First-principles data

Q: What does r2SCAN+rVV10 on rev-vdW-DF2 geometries give for an ordered monolayer of the alcohol C8H18O (R-OH → RO* + H*, R = octyl, H* on a surface anion) on α-Al2O3 (surface orientation (1-102), no adsorbates) (Γ = 4.11 molecules nm⁻², 1/cell) (remark: not checked against measurements)?
A: The energy of reaction per attached molecule starting from the unfunctionalised substrate and the gas (negative if downhill) is -2.56 eV.

Task: estimate the rev-vdW-DF2 result for an ordered monolayer of the phosphonic acid C7H9O3P (R-PO(OH)2 → RPO3H* + ½ H2, R = benzyl) on bare Au(111) (4.58 molecules per nm², 2 per cell) (remark: not checked against measurements; without the herringbone reconstruction).
Answer: energy of reaction per attached molecule starting from the unfunctionalised substrate and the gas (negative if downhill) -0.74 eV, ΔE_rxn per unit area (vs uncoated surface + gas, negative if exothermic) -3.4 eV/nm² and work function of the bare surface 5.48 eV

Q: What does rev-vdW-DF2 give for an ordered monolayer of the phosphonic acid C8H19O3P (R-PO(OH)2 → RPO3H* + ½ H2, R = octyl) on clean Nb(110) (Γ = 5.21 molecules nm⁻², 2/cell) (remark: not checked against measurements)?
A: The energy of reaction per attached molecule starting from the unfunctionalised substrate and the gas (negative if downhill) is -3.54 eV, the ΔE_rxn per unit area (vs uncoated surface + gas, negative if exothermic) is -18.4 eV/nm² and the work function of the bare surface is 4.68 eV.

Task: estimate the r2SCAN+rVV10 on rev-vdW-DF2 geometries result for an ordered monolayer of the phosphonic acid C2H7O3P (R-PO(OH)2 → RPO3H* + ½ H2, R = ethyl) on bare Ta(110) (3.72 molecules per nm², 2 per cell) (remark: not checked against measurements).
Answer: energy of reaction per attached molecule starting from the unfunctionalised substrate and the gas (negative if downhill) -3.41 eV and work function of the bare surface 5.00 eV